Calculated properties

| formula | symmetry | theory | effective mass of electrons [m_0] |
|---|---|---|---|
| ordered AlTe0.5Se0.5 | P-6m2 | PBE+D3(BJ) | 0.45 |